Simulation summary

With r2SCAN ΔSCF on r2SCAN+rVV10 geometries, we obtain for a surface Hf atom (bonded to 6 O, and to F of the adsorbate; 1.1 Å below the adsorbate-free surface's top heavy atom) beside reacted hexafluorobutadiene (turned into C4HF6 (with H from the slab, on Hf and O)) on hydroxylated monoclinic HfO2(001), with 7.6 bridging OH per nm² (coverage 0.95 per nm²) (remark: its lab check passed, but had no case like this; its calibration, in a metal, may not carry over; other products may be lower; less sure for a transition metal in a compound) a core-level Hf 4f7/2 binding energy (from the vacuum level of the adsorbate-free surface, calibrated to one measured line) of 21.20 eV.

With r2SCAN ΔSCF on r2SCAN+rVV10 geometries, we obtain for a Hf atom (in C4H11HfO2; bonded to H and 2 O, and to 2 O of the surface) of the adsorbed product of the step O-Hf(OEt)3* → O-HfH(OEt)2* + MeCH=O (earlier: Hf(OEt)4 monomer binds at O-H and loses OEt as EtOH) on α-cristobalite SiO2(101) with 4.9 single silanols per nm² (coverage 0.61 per nm²) (remark: its lab check passed, but had no case like this; its calibration, in a metal, may not carry over; the product may have lower forms; less sure for a transition metal in a compound) a core-level Hf 4f7/2 binding energy (from the vacuum level of the adsorbate-free surface, calibrated to one measured line) of 21.86 eV.